Simulation summary

| Formula | System | Theory | Remark | b(⁹¹Zr) (axial hf coupling, A∥ = a + 2b) [MHz] |
|---|---|---|---|---|
| m-ZrO2 | oxygen divacancy, charge -1, spin 1/2, on the O site with 4 Zr at a mean 2.21 Å and the O site with 4 Zr at a mean 2.21 Å, about Ci symmetry, nucleus: Zr with 6 O at 2.05 to 2.26 Å, 3.46 Å from the atom with the most spin, mean of 2 alike | r²SCAN on HSE06 geometries | hardly checked against measurements for such a metal; the orbital term is left out, and may be large; the isotropic part lacks core polarization; in a test radical the isotropic part was over 25% off the all-electron value | -1.29 |